| compound | case | theory | remark | reaction Gibbs energy Δ_rG at 25 °C [kJ/mol] |
|---|---|---|---|---|
| reaction of HF with SiH(OH)2(GeH3) in water to give SiF(OH)2(GeH3) and H2 | non-ionized species at 1 mol·L⁻¹ in pure water, solvent not modeled explicitly | r²SCAN-D4/SMD//B3LYP-D4 | checked against only a few measurements; the continuum hydrates HF too weakly | -133.7 |